Calculations on Ag$_{3}$Al$_{2}$F$_{9}$ (R$\bar{3}$c, No. 167) with r²SCAN shifted to the HSE06 gap yield a real part of the refractive index at 589 nm with the electric field perpendicular to c of 1.58 and a n (E ∥ c, λ = 589 nm) of 1.56.

With r²SCAN+rVV10 shifted to the HSE06 gap, we obtain for Rb2Pt3S4 (Fmmm) a refractive index for 589 nm light polarised parallel to the a-axis of 2.73, a real part of the refractive index for E ∥ b at 589 nm of 2.75 and a n (E ∥ c, λ = 589 nm) of 2.67.

Calculations on SrV$_{4}$O$_{8}$ (C2/m, No. 12) with r²SCAN+U shifted to the HSE06 gap yield a real part of the refractive index for E ∥ b at 589 nm of 2.00, a n(589 nm, E ⊥ ab) of 1.92 and a refractive index for 589 nm light polarised parallel to the a-axis of 3.36.

Calculations on Tl$_{2}$ZrCl$_{5}$F (I4mm, No. 107) with r²SCAN+rVV10 shifted to the HSE06 gap yield a real part of the refractive index at 589 nm with the electric field perpendicular to c of 2.02 and a n (E ∥ c, λ = 589 nm) of 2.01.